Computed values

NdP5 [P2_1/m] by r²SCAN -> magnetic moment 0.51 Bohr magnetons per atom
RhPt2Zn [I4/mmm], (100) face, 3.8 Å thick film by WC -> magnetic moment 0.00 Bohr magnetons per atom
In2HfO5, (001)-oriented slab, around 11 Å in thickness, indices relative to the ordered structure's axes, outermost In exchanged for V by PBEsol+SOC -> magnetic moment 0.25 Bohr magnetons per atom
Mn6Co5Pt [Immm] by HSE06 -> magnetic moment 2.49 Bohr magnetons per atom
U2Co2Sn [P4/mbm] by PBEsol+SOC (remark: doubtful) -> magnetic moment 0.12 Bohr magnetons per atom
MnFe2Ni [I4/mmm], (100) face, 5.2 Å thick film by HSE06 -> magnetic moment 2.75 Bohr magnetons per atom
Co2PtNi3 [R-3m], (0001) face, 12.4 Å thick film by HSE06 (remark: doubtful: the cells may be in different spin or electronic states, so their differences needn't come from the stated change) -> magnetic moment 1.22 Bohr magnetons per atom
La2Mn2CGe2 [C2/m], (010) face, 6.1 Å thick film by r²SCAN -> magnetic moment 1.05 Bohr magnetons per atom
Mn2FeNi [I-4m2], (100) face, 7.0 Å thick film by HSE06 -> magnetic moment 2.90 Bohr magnetons per atom
CoPt4, (10-11)-oriented slab, ~7 Å slab cut parallel to {733} of the cubic parent structure, with Pd occupying the outermost Pt sites by vdW-DF-cx -> magnetic moment 0.53 Bohr magnetons per atom
Co2Pt2Ni3 [C2/m] by PBEsol -> magnetic moment 0.90 Bohr magnetons per atom
BaAg2VS4 [I222], (010) surface, 7.0 Å film by EV93 -> magnetic moment 0.12 Bohr magnetons per atom
Fe3Pt5Co2 [P2/m] by r²SCAN -> magnetic moment 1.58 Bohr magnetons per atom
ScVO3 [R-3], (10-11) face, 8.5 Å thick film by AM05 -> magnetic moment 0.40 Bohr magnetons per atom
SrCuMnGe2 [I-4m2] by PBEsol -> magnetic moment 0.66 Bohr magnetons per atom
TiVO4 [P2_1/m], (001) face, 17.9 Å thick film by r²SCAN -> magnetic moment 0.17 Bohr magnetons per atom